Simulation summary

At the PBEsol level, W2MoAl (space group Ama2) shows an elastic Debye temperature θD of 436.4 K.
According to r2SCAN+D3(BJ)-ATM, Cd5SSe4 (space group I-4) has a volume per atom of 27.8 A^3/atom.
According to r²SCAN, BeHgPb2As4 (space group I-42m) (on the lattice of BeHgSn2As4) (remark: without LO-TO splitting) has a top zone-centre optical mode of 518 1/cm.
According to PBEsol, SnSe2 (space group P21) has a lowest zone-center optical phonon frequency (negative if imaginary) of 27.44 1/cm.
At the MACE-MPA-0 (machine-learned potential) level, orthorhombic Y2B3C (space group Imm2) shows a G_VRH of 134.4 GPa, a Young's modulus (Voigt–Reuss–Hill average) of 321.9 GPa, a Γ-point frequency of the computational cell's topmost phonon branch of 681.6 1/cm, a Voigt-Reuss-Hill Poisson ratio ν_VRH of 0.198, a longitudinal sound speed in the polycrystalline material of 8.060 km/s and a polycrystalline shear wave velocity of 4.947 km/s.
According to evGW@r2SCAN, orthorhombic H2HgNCl (space group Pmma) has a theoretical minimum direct band gap of 5.616 eV.
At the PBEsol+D3(BJ) level, In2Sb2Te3SSe2 (space group Pm) (remark: doubtful: it includes the strain energy of another functional's geometry) shows a mixing enthalpy with respect to P21/m InSbS2Se and P21/m InSbTe2Se of 30.23 meV/atom.
According to r²SCAN, hexagonal Ti4InSnC2 (space group P-6m2) (on the lattice of Ti4InAlC2) has an electrical resistivity at 300 K of 16.9 micro-ohm cm.